{"formula": "BaPTe3", "sg": "P21/c", "xc": "DFT-PBEsol", "mean distance from the Te site to its first shell of neighbours [Å]": 2.468}
{"formula": "KInP2Te7", "sg": "C2", "xc": "DFT-PBEsol", "mean distance from the Te site to its first shell of neighbours [Å]": 2.521}